Within r²SCAN, V_O⁰ in Ca2MgO3 (P-3m1) (Wyckoff 2d, x = 1/3, y = 2/3, z = 0.85, oxygen-rich growth) is found to have a formation enthalpy of 7.13 eV. A (1-11) slab of C20H24N2O14Rb2 (P-1) (H (out of HO2) termination above half a plane of H, HO, HO, 2 O (out of HO2) and H) was studied in r²SCAN+rVV10, where its surface energy γ equals 0.29 J m⁻². The (10-11) surface of NiNb3Se6 (P6322) (ending in Nb over Se, Se, Nb, Se and Ni) was studied in r²SCAN, where its workfunction equals 4.36 eV. Within r²SCAN+U, a (011) slab of MnTaO4 (P2/c) (O termination above Mn, from the bulk band edges) is found to have an IP of 6.00 eV. Within r²SCAN+U, a (001) slab of Na4FeO4 (P-1) (Na termination above O) is found to have a Δz of surface Na (positive away from the slab center) of -0.42 Å. A (011) slab of Ba6Mg7F26 (Immm) (Ba (out of BaF2) termination above 2 F, from the bulk band edges) was studied in r²SCAN, where its CBM depth below vacuum equals -0.20 eV. Cl diffusing interstitially in TiO2 (I41/amd) (anatase, singly positive) was studied in r²SCAN, where its migration energy for two-dimensional diffusion in the (0 0 1) plane equals 1.09 eV and its E_m (3D, upper bound) equals 1.13 eV. Within r²SCAN with HSE06 band edges, As_Ge in trirutile-type Li2GeF6 (Δμ at the growth limit of lowest defect ΔH_f) (remark: further charges may be stable) is found to have a formation energy at the VBM for charge state +1 of -4.07 eV, a formation energy at the VBM for charge state 0 of 1.31 eV and a formation energy at the VBM for charge state -1 of 6.59 eV. H migration by the interstitial mechanism in SiC (3C, charge +1) was studied in r²SCAN (remark: this method missed its lab check), where its 3D migration barrier equals 0.55 eV. A random alloy of Bi1.267As0.733Te3 (R-3m) was studied in HSE06, where its computed band gap equals 0.86 eV. Within r²SCAN with HSE06 band edges, N_i in β-NaFeO2-type CdGeN2 (remark: further charges may be stable) is found to have a number of unpaired electrons in the +3 charge state of 0.00, a number of unpaired electrons in the +2 charge state of 1 and a number of unpaired electrons in the 0 charge state of 1. H_i in cubic GaAs (Δμ at the growth limit of lowest defect ΔH_f) was studied in r²SCAN with HSE06 band edges, where its formation energy (E_F = E_g/2) equals 2.16 eV. P_i in hexagonal BN (Δμ at the growth limit of lowest defect ΔH_f) was studied in r²SCAN+rVV10 with HSE06 band edges, where its formation energy (E_F = E_g/2) equals 5.50 eV. O vacancy in Ba2SrWO6 (C2/m) (site 8j at 0.04 0.27 0.32) was studied in r²SCAN with HSE06 band edges (remark: further charges may be stable), where its ZPL (h⁺ capture at q = +1) equals 3.43 eV, its relaxation energy for hole capture in charge state +1 equals 0.89 eV, its average phonon energy for hole capture in charge state +1 equals 80 meV, its lower bound on the Huang–Rhys factor S for hole capture in charge state +1 equals 11.1, its classical NMP hole-capture barrier (initial charge state +1) equals 1.83 eV and its PL band maximum ħω_max for radiative capture of a VBM hole in charge state +1 equals 2.55 eV. The (010) surface of TbNbO4 (C2/c) (ending in 2 O over Tb) was studied in r²SCAN, where its Δz of surface O (positive away from the slab center) equals -0.03 Å. A (11-20) slab of LiNbO3-type MgTiO3 (O termination above O and O, from the bulk band edges) was studied in r²SCAN, where its IP equals 7.66 eV.